{"formula": "Au10Pt2Sr", "sg": "Fmmm", "xc": "DFT-r2SCAN", "V/N [Å³/atom]": 19.0}